Calculated properties

When an O vacancy (charge +1; the missing O was bonded to 3 Ga; nearest metals Ga at 1.7 Å, Ga at 1.9 Å, Ga at 2.4 Å, Ga at 3.3 Å and Ga at 3.6 Å) in Ga2O3 in the amorphous state is calculated with HSE06 on r2SCAN geometries (remark: not checked against measurements; a learned potential made the glass; this form is never the stable one in HSE06), the rms EPR linewidth ΔB_rms (whole pattern, In, Ga and H hyperfine structure) is 59.5 mT, the rms EPR linewidth ΔB_rms (whole pattern, In, Ga and H hyperfine structure, top-contributing nucleus left out) is 39.3 mT and the effective fraction of the ~180-atom cell over which the spin is delocalised (participation ratio) is 0.042.

When C on O's site next to interstitial H in monoclinic HfO2 (space group P21/c) (on the O site with 3 Hf neighbours at a mean 2.08 Å, net spin 0 μB at charge +3 and 1 μB at charge +2, in a metastable form at charge +2) is calculated with DFT (r2SCAN) (remark: it has rearranged away from the named sites; one charge is never the lowest (negative U)), the ΔQ (+3/+2) is 3.30 amu^½ Å and the largest atomic displacement between the +3 and +2 charge states is 0.27 Å.

We ran r2SCAN-D4//ωB97X-D3(BJ) on the gas-phase dissociative ionization e⁻ + InH(NEtMe) → In(NEtMe)⁺ + H + 2 e⁻ (remark: not checked against measurements) and found that its 0 K thermochemical threshold energy is 7.90 eV.

When Na on Ni's site in NiSi (space group Pnma) is calculated with DFT (r2SCAN) (remark: not checked against measurements), the solution energy of Na relative to bulk Na and bulk Ni is 4.34 eV.